First-principles data

formula, space group, method, ΔHf [eV atom⁻¹], measured
rock salt HfN, Fm3̄m, "HSE06, corrected for spin-orbit coupling", -1.75, "formation enthalpy = -88.24 kcal/mol, or -1.913 eV/atom (cubic)"